Simulation summary

Heusler LuNi2Sn, DFT-r2SCAN optimised crystal structure by r2SCAN + SOC + Boltzmann transport with a constant mean free path (remark: the same calculation in r2SCAN missed its lab check) -> low-field Hall coefficient R0 at T = 295 K 1.71 ×10⁻¹⁰ m³/C
hexagonal La2O3 (P-3m1), Al-on-La substitution (Al(La)), charge +1, spin 1/2, about Cs symmetry, nucleus: O with 1 Al at 1.80 Å and 3 La at 2.53 to 2.72 Å, 3.01 Å from the atom with the most spin, mean of 2 alike by HSE06 -> principal component of A(¹⁷O) with the smallest absolute value 1.58 MHz, ¹⁷O HFC principal value Aii (second largest in magnitude) 1.81 MHz, oxygen-17 hyperfine interaction tensor eigenvalue farthest from zero -16.0 MHz, A_iso^core(¹⁷O) 4.87 MHz
unsupported (111) nanosheet comprising 5 cationic layers of orthorhombic Pca21-ZrO2, polar axis along c, 1 O per surface replaced by 2 F each, per 46 Å² cell by r2SCAN+rVV10 (remark: not checked against measurements; includes the effect of the field from its faces' net charge; it may have no barrier to the lower form; only metastable) -> surface excess energy per unit area, averaged over the top and bottom surfaces and referenced to the crystal and free HF and H2O at 0 K 0.726 J m-2, excess energy over the bulk monoclinic (P21/c) polymorph and free HF and H2O molecules at 0 K 242.0 meV per cation, ΔE per O → 2 F exchange vs. the bare slab (HF in, H2O out, negative if favorable) -2.466 eV, E_rel with respect to the lowest minimum located for this film 16 meV per cation
H + Kr system (two neutral atoms in free space), lowest-energy electronic solution found, vs. two non-interacting atoms by scalar-relativistic MP2 (remark: not checked against measurements) -> interaction energy at a separation of 0.6 Å 57.85 eV, interaction energy at a separation of 0.7 Å 35.33 eV, interaction energy at a separation of 0.8 Å 22.02 eV, interaction energy at a separation of 0.9 Å 14.19 eV, interaction energy at a separation of 1 Å 9.591 eV, interaction energy at a separation of 1.1 Å 6.825 eV